## amorphous In-Ga-Zn-O (In:Ga:Zn = 1:4:1), Ga atom (bonded to 5 O; 3.92 Å from the defect) at an O vacancy holding one H (charge +1; as H on metal; the missing O was bonded to 2 Ga; nearest metals Ga at 1.8 Å, Ga at 2.4 Å, Zn at 2.7 Å, Ga at 2.9 Å and Zn at 3.0 Å)
LAK on r2SCAN geometries results
remark: such values missed their lab check; a learned potential made the glass; the sign means little, as η is near 1
gallium-71 quadrupolar coupling C_Q: 20.5 MHz

## a-In-Ga-O (cation ratio In:Ga = 1:2), Ga atom (bonded to 4 O; 3.22 Å from the defect) at an O vacancy holding one H (charge +1; as H on metal; the missing O was bonded to 1 In and 2 Ga; nearest metals Ga at 1.7 Å, In at 2.0 Å, Ga at 2.6 Å, Ga at 3.3 Å and In at 3.4 Å)
LAK on r2SCAN geometries results
remark: such values missed their lab check; a learned potential made the glass
gallium-71 quadrupolar coupling C_Q: 11.4 MHz

## amorphous In-Ga-Zn-O (In:Ga:Zn = 1:3:6), Ga atom (bonded to 4 O; 3.77 Å from the defect) at an O vacancy with one H 2.9 Å away (charge -1; as H on metal; the missing O was bonded to 1 Ga and 2 Zn; the metals nearest to the vacant site are Ga at 1.5 Å, Zn at 1.7 Å, Zn at 1.8 Å, Zn at 2.7 Å and Ga at 3.3 Å)
HSE06 on r2SCAN geometries results
remark: such values missed their lab check; a learned potential made the glass; metals trap two of the electrons, and in HSE06 such forms are almost never as stable as charge +1
gallium-71 quadrupolar coupling C_Q: -19.1 MHz

## amorphous In-Ga-Zn-O (In:Ga:Zn = 2:3:1), Ga atom (neighbours O at 1.84, 1.90 and 1.91 Å; H at 1.53 Å; nearest metal Ga at 2.87 Å; 1.53 Å from the defect) at an O vacancy with one H 3.9 Å away (charge -1; as H on metal; the missing O was bonded to 1 In, 2 Ga and 1 Zn; the metals nearest to the vacant site are Zn at 1.5 Å, Ga at 1.8 Å, Ga at 2.1 Å, Zn at 2.6 Å and In at 3.6 Å)
LAK on r2SCAN geometries results
remark: such values missed their lab check; a learned potential made the glass; metals trap two of the electrons, and in HSE06 such forms are almost never as stable as charge +1
gallium-71 quadrupolar coupling C_Q: -37.7 MHz
asymmetry parameter of the nuclear quadrupole interaction: 0.80

## a-In-Ga-O (cation ratio In:Ga = 1:5), Ga atom (bonded to 4 O at 1.81 to 1.98 Å), pristine structure from quench run 3
r2SCAN with semicore states results
remark: such values missed their lab check; a learned potential made the glass
gallium-71 quadrupolar coupling C_Q: -26.8 MHz

## a-Ga-Zn-O (cation ratio Ga:Zn = 2:1), Ga atom (neighbours O at 1.84, 1.86 and 1.89 Å; H at 1.56 Å; nearest metal Ga at 2.78 Å; 1.56 Å from the defect) at an O vacancy holding one H (charge -1; as H on metal; the missing O was bonded to 3 Ga; nearest metals Ga at 1.2 Å, Ga at 1.8 Å, Ga at 2.8 Å, Ga at 2.9 Å and Zn at 3.5 Å)
HSE06 on r2SCAN geometries results
remark: such values missed their lab check; a learned potential made the glass; metals trap two of the electrons
gallium-71 quadrupolar coupling C_Q: 25.7 MHz
asymmetry parameter of the nuclear quadrupole interaction: 0.62

## amorphous Ga2O3, Ga atom (bonded to 4 O; 2.85 Å from the defect) at an O vacancy holding one H (charge -1; as H on metal; the missing O was bonded to 3 Ga; nearest metals Ga at 1.4 Å, Ga at 1.5 Å, Ga at 2.6 Å, Ga at 2.8 Å and Ga at 3.4 Å)
LAK on r2SCAN geometries results
remark: such values missed their lab check; a learned potential made the glass; the structure isn't a minimum in HSE06; metals trap two of the electrons; the sign means little, as η is near 1
gallium-71 quadrupolar coupling C_Q: -11.2 MHz

## a-Ga-Zn-O (cation ratio Ga:Zn = 5:1), Ga atom (with a share of the trapped electrons; neighbours O at 1.90, 1.91 and 1.97 Å; nearest metal Zn at 2.46 Å; 2.39 Å from the defect) at interstitial H (charge -1; as a hydroxyl; nearest metals Ga at 2.4 Å, Ga at 2.5 Å, Zn at 2.8 Å, Ga at 2.9 Å and Ga at 3.0 Å)
LAK on r2SCAN geometries results
remark: such values missed their lab check; a learned potential made the glass; metals trap two of the electrons; includes a lasting rearrangement of the glass
gallium-71 quadrupolar coupling C_Q: -31.8 MHz
asymmetry parameter of the nuclear quadrupole interaction: 0.31

## reduced-density amorphous InGaZnO4 (ρ = 5.53 g cm⁻³), Ga atom (bonded to 4 O; to 5 O without the defect; 2.07 Å from the defect) at an O vacancy with one H 4.3 Å away (charge +1; as H on metal; the missing O was bonded to 3 Ga and 1 Zn; the metals nearest to the vacant site are Ga at 2.1 Å, Zn at 2.2 Å, Ga at 2.4 Å, Ga at 2.5 Å and Ga at 3.1 Å)
LAK on r2SCAN geometries results
remark: such values missed their lab check; a learned potential made the glass; the structure isn't a minimum in HSE06
gallium-71 quadrupolar coupling C_Q: -11.6 MHz

## a-In-Ga-O (cation ratio In:Ga = 2:1), Ga atom (bonded to 5 O; 3.96 Å from the defect) at an O vacancy holding two H (charge 0; as two H on metals; the missing O was bonded to 2 In and 2 Ga; nearest metals In at 1.9 Å, Ga at 2.1 Å, In at 2.1 Å, Ga at 2.9 Å and Ga at 3.4 Å)
r2SCAN results
remark: such values missed their lab check; a learned potential made the glass; includes a lasting rearrangement of the glass
gallium-71 quadrupolar coupling C_Q: -12.3 MHz
asymmetry parameter of the nuclear quadrupole interaction: 0.32

## amorphous In-Ga-Zn-O (In:Ga:Zn = 3:2:1), Ga atom (bonded to 4 O; 3.25 Å from the defect) at an O vacancy holding one H (charge -1; as H on metal; the missing O was bonded to 1 In, 1 Ga and 1 Zn; nearest metals Zn at 1.9 Å, Ga at 1.9 Å, In at 2.2 Å, Ga at 3.2 Å and In at 3.7 Å)
HSE06 on r2SCAN geometries results
remark: such values missed their lab check; a learned potential made the glass; metals trap two of the electrons, and in HSE06 such forms are almost never as stable as charge +1; the sign means little, as η is near 1
gallium-71 quadrupolar coupling C_Q: 20.2 MHz

## amorphous In-Ga-Zn-O (In:Ga:Zn = 4:1:1), Ga atom (bonded to 4 O; 2.87 Å from the defect) at interstitial H (charge -1; as a hydroxyl; nearest metals In at 2.6 Å, In at 2.7 Å, In at 2.7 Å, In at 2.7 Å and In at 2.7 Å)
HSE06 on r2SCAN geometries results
remark: such values missed their lab check; a learned potential made the glass; the structure isn't a minimum in HSE06; it may ionize in a larger cell; metals trap two of the electrons, and in HSE06 such forms are almost never as stable as charge +1
gallium-71 quadrupolar coupling C_Q: 9.2 MHz

## amorphous In-Ga-Zn-O (In:Ga:Zn = 3:1:1), Ga atom (bonded to 4 O; 3.73 Å from the defect) at an O vacancy (charge +2; the missing O was bonded to 2 In and 2 Zn; nearest metals Zn at 2.2 Å, In at 2.5 Å, Zn at 2.6 Å, In at 2.7 Å and Zn at 3.6 Å)
HSE06 on r2SCAN geometries results
remark: such values missed their lab check; a learned potential made the glass
gallium-71 quadrupolar coupling C_Q: 12.1 MHz

## amorphous In-Ga-Zn-O (In:Ga:Zn = 10:1:1), Ga atom (bonded to 4 O; 2.86 Å from the defect) at interstitial H (charge -1; as a hydroxyl; nearest metals In at 2.5 Å, In at 2.7 Å, In at 2.8 Å, Ga at 2.8 Å and Ga at 2.9 Å)
HSE06 on r2SCAN geometries results
remark: such values missed their lab check; a learned potential made the glass; it may ionize in a larger cell; metals trap two of the electrons, and in HSE06 such forms are almost never as stable as charge +1
gallium-71 quadrupolar coupling C_Q: 16.8 MHz

## a-Ga-Zn-O (cation ratio Ga:Zn = 1:1), Ga atom (bonded to 4 O; 3.85 Å from the defect) at interstitial H (charge -1; as a hydroxyl; nearest metals Ga at 2.5 Å, Ga at 2.6 Å, Zn at 2.6 Å, Zn at 2.9 Å and Zn at 3.4 Å)
LAK on r2SCAN geometries results
remark: such values missed their lab check; a learned potential made the glass; metals trap two of the electrons; includes a lasting rearrangement of the glass
gallium-71 quadrupolar coupling C_Q: 12.7 MHz

## amorphous In-Ga-Zn oxide (In:Ga:Zn = 3:1:2), Ga atom (bonded to 4 O; 3.07 Å from the defect) at an O vacancy holding two H (charge 0; as two H on metals; the missing O was bonded to 2 In, 1 Ga and 1 Zn; nearest metals In at 2.0 Å, In at 2.2 Å, Ga at 2.3 Å, Zn at 2.8 Å and Ga at 3.3 Å)
HSE06 on r2SCAN geometries results
remark: such values missed their lab check; a learned potential made the glass; includes a lasting rearrangement of the glass
gallium-71 quadrupolar coupling C_Q: 23.3 MHz